Simulation summary

HSE06 predicts that Y replacing Zr in ordered Hf₀.₅Zr₀.₅O₂ (No. 7) (net spin 1 μB at charge 0 and 0 μB at charge -1) (remark: the same atoms are lower as another defect; from an extrapolated curve; such values missed their lab check) has a ΔE_rel at q = 0, initial geometry q = -1 of 0.96 eV and a Huang–Rhys factor in charge state 0, starting from the geometry of charge state -1 of 28.